Computed values

HSE12s predicts that the (001) facet of rock-salt indium monoselenide (Fm-3m) (slab thickness = 11.6 Å) has a N(E) within ~0.2 eV of E<sub>F</sub> of 0.364 states/eV per atom.

r²SCAN predicts that TaSi (Pnma) has a mean atomic volume of 15 Å3/atom.

vdW-DF2 predicts that a sheet of Li2PdBr6 (P-31m) (3 layers) has a cleavage energy of 0.2 J/m^2.

SevenNet-l3i5 (machine-learned potential) predicts that a neutral Mg-on-Cu antisite in MgScCu<sub>2</sub>Ga<sub>2</sub> (P-3m1) (36-atom supercell, referenced to the pure elements) has a formation energy E<sub>f</sub> of 0.5 eV.